Relaxed structures from a DFT study of a free-standing (101) film of 6 cation layers cut from rutile (P42/mnm) SnO2; with 1 NH3 taken up on each face per 27 Å² cell

They can include metastable forms, forms that only their symmetry keeps from distorting, and reference structures, such as a clean host or a free molecule. Many lattices were held, and may come from another functional. Learned potentials proposed many of the starting structures, and made any amorphous part.

A film (6 H, 2 N, 24 O and 12 Sn atoms), relaxed in r2SCAN+rVV10:
44
Lattice="4.7479 0 0 0 5.7259 0 0 0 32.3" pbc="T T F"
H 1.798 1.08 7.02
H 1.216 5.269 7.203
N 1.312 0.448 7.649
H 0.361 0.829 7.927
O 3.864 1.592 8.635
O 3.444 4.438 8.626
Sn 2.519 0.279 9.472
Sn 4.6 3.155 9.613
O 1.475 2.015 10.252
O 0.971 4.829 10.306
O 3.32 0.506 11.36
O 3.809 3.361 11.442
Sn 2.336 2.143 12.154
Sn 0.035 5.03 12.16
O 0.915 0.955 12.98
O 1.445 3.806 12.985
O 3.273 2.26 14.01
O 3.831 5.137 14.002
Sn 4.728 1.072 14.829
Sn 2.381 3.931 14.82
O 0.915 2.732 15.632
O 1.449 5.596 15.621
O 3.822 1.203 16.677
O 3.29 4.068 16.666
Sn 2.354 0.001 17.469
Sn 0.007 2.867 17.479
O 1.453 1.656 18.302
O 0.906 4.532 18.292
O 3.298 0.123 19.314
O 3.806 3.001 19.305
Sn 2.413 1.765 20.144
Sn 4.708 4.652 20.141
O 0.961 0.547 20.945
O 1.408 3.413 20.871
O 3.383 1.999 21.977
O 3.816 4.803 22.033
Sn 2.212 3.654 22.689
Sn 0.136 0.765 22.827
O 1.172 2.272 23.698
O 1.422 5.16 23.679
H 2.693 1.227 24.4
N 3.627 0.856 24.652
H 3.483 5.683 25.097
H 4.12 1.484 25.28
